Calculated properties

When Ga<sub>6</sub>Sn in P4/nbm is calculated with WC (remark: doubtful), the density of states N(E) averaged over approximately E<sub>F</sub> ± 0.4 eV is 0.387 states/eV per atom.

When K<sub>2</sub>Pt in Fm-3m is calculated with PBE0, the calculated largest gap near E<sub>F</sub> is 2.838 eV and the calculated gap between the highest occupied and lowest unoccupied levels is 2.838 eV.

We ran PET-OMat-S (machine-learned potential) on a neutral vacancy on the lanthanum sublattice in MgLa<sub>2</sub>Au<sub>3</sub>Ga<sub>4</sub> in P-4m2 (relative to the pure elements, supercell of 30 atoms) and found that its defect formation enthalpy ΔH<sub>f</sub> is 3.45 eV.

When Cr2C in I4/mcm is calculated with DFT (r2SCAN), the unit cell dimension a is 4.851 Å, the unit-cell parameter c is 4.525 Å, the crystallographic density D<sub>x</sub> is 7.236 g/cc, the avg. NN distance r<sub>NN</sub> is 2.120 Å and the average bond length from C to its 10 closest atoms is 2.149 Å.

When the HfCrAl<sub>4</sub> (0 0 1) surface in Pmma (d<sub>slab</sub> = 13.1 Å) is calculated with hybrid DFT (HSE06) (remark: doubtful: it includes the strain energy of another functional's geometry), the surface energy is 0.78 J/m2.

When a neutral vacancy on the platinum sublattice (site 2 of 3) in La<sub>2</sub>Pt<sub>4</sub>Ga<sub>3</sub>Al in P-4m2 (relative to the pure elements, supercell of 30 atoms) is calculated with PET-MAD-S 1.6 (machine-learned potential), the defect formation enthalpy ΔH<sub>f</sub> is 1.57 eV.

When Mn<sub>3</sub>Al<sub>2</sub>B<sub>2</sub> in Cmmm is calculated with DFT (PBEsol) (remark: doubtful), the density of states N(E) averaged over approximately E<sub>F</sub> ± 0.2 eV is 0.601 states/eV per atom.

When a (101)-oriented slab of V<sub>8</sub>Pt (thickness ≈ 11 Å, indexed as {310} in the underlying cubic cell, Nb substituted for the outermost V) is calculated with DFT (PBEsol), the avg. NN distance r<sub>NN</sub> is 2.517 Å, the thickness t measured between outermost atomic centres is 10.45 Å and the first-neighbor distance from a substitutional site to the film's host atoms is 2.480 Å.

When arsenic replacing copper (site 1 of 2) in famatinite-type Cu<sub>3</sub>SbSe<sub>4</sub> (on 1 of 12 sublattice sites) is calculated with hybrid DFT (HSE06) (remark: doubtful: it includes the strain energy of another functional's geometry), the substitution energy is 2.45 eV.

When a neutral vacancy on the zirconium sublattice in Sc<sub>3</sub>ZrO in Pm-3m (relative to the pure elements, supercell of 40 atoms) is calculated with PET-OMAD-S (machine-learned potential), the defect formation enthalpy ΔH<sub>f</sub> is 1.05 eV.

When the AuAl (0001) surface in P6<sub>3</sub>/mcm (d<sub>slab</sub> = 9.5 Å) is calculated with r2SCAN+SOC, the density of states N(E) averaged over approximately E<sub>F</sub> ± 0.2 eV is 0.302 states/eV per atom.

When neutral antisite nickel on the platinum sublattice (next to 7 Ni and 5 Pt) in Pt<sub>7</sub>Ni<sub>5</sub> in P2/m (24-atom supercell) is calculated with DFT (PBEsol) (remark: doubtful: it relaxed to a cell whose proportions differ from the given one's by over 8%), the density of states N(E) averaged over approximately E<sub>F</sub> ± 0.4 eV is 1.506 states/eV per atom, the spin polarisation in the vicinity of the Fermi level is -38.89 %, the net spin magnetic moment per cell is 11.12 μB and the largest single-site spin moment (m<sub>max</sub>) is 0.791 μB.

We ran PBEsol+DMFT on Hf<sub>5</sub>MnFe<sub>4</sub> in P4/mmm and found that its maximum dynamically screened moment of a d shell in the paramagnetic state is 0.641 μB, its maximum instantaneous local moment of a d shell is 1.965 μB and its QP mass enhancement is 1.509.

We ran DFT (PBEsol) on a neutral vacancy on the palladium sublattice (9-fold site) in MgZrPd in P31m (relative to the pure elements, supercell of 27 atoms) and found that its defect formation enthalpy ΔH<sub>f</sub> is 2.89 eV.

When Rb3AuSn4 in Pmmn is calculated with hybrid DFT (HSE06), the calculated VBM–CBM gap is 0.99 eV.

When Ru4Ir4Co in I4/mmm is calculated with hybrid DFT (HSE06), the calculated VBM–CBM gap is 0.00 eV.

When Li<sub>9</sub>SbAs<sub>2</sub> in Immm is calculated with DFT (PBEsol) (remark: doubtful), the conduction-band effective mass is 0.39 mₑ.

When Mg2Cd3Se2Te3 in Cm is calculated with hybrid DFT (HSE06), the cell volume per atom is 31.7 Å³/atom.

When Sc5SeS5 in C2/m is calculated with DFT (PBEsol), the cell volume per atom is 18.9 Å³/atom.

We ran SevenNet-l3i5 (machine-learned potential) on a neutral Si vacancy in SrZn2GeSi in I4mm (25-atom cell, from the pure elements) and found that its defect formation enthalpy ΔH<sub>f</sub> is 0.39 eV.

We ran PET-OMat-S (machine-learned potential) on a neutral N interstitial in SrRh2Ga2 in I4/mmm (25-atom cell, from the pure elements) and found that its defect formation enthalpy ΔH<sub>f</sub> is 0.66 eV.

When RbKMoCl<sub>4</sub>Br<sub>2</sub> in C2 is calculated with optPBE-vdW, the density of states N(E) averaged over approximately E<sub>F</sub> ± 0.4 eV is 0.414 states/eV per atom, the spin polarisation in the vicinity of the Fermi level is 99.68 % and the largest single-site spin moment (m<sub>max</sub>) is 1.640 μB.

We ran optPBE-vdW on titanium replacing scandium in Sc<sub>2</sub>Rh<sub>5</sub>B<sub>2</sub>Ge in P4/mbm (on 1 of 8 sublattice sites) (remark: doubtful: it includes the strain energy of another functional's geometry) and found that its substitution energy is 0.96 eV.

When zinc replacing aluminum in Ti<sub>2</sub>VIr<sub>2</sub>CoAl<sub>2</sub> in P-4m2 (on 1 of 8 sublattice sites) is calculated with PET-OMat-S (machine-learned potential), the substitution energy is 1.14 eV.